DFT results

Formula & Method & Work of interfacial separation [J m⁻²] & d_min (film–substrate) [Å] & Contact potential difference [eV] \\
\hline
orthorhombic BaPd(010)/orthorhombic Co2Si(100) stack & r2SCAN+rVV10 & 1.99 & 2.51 & -1.88 \\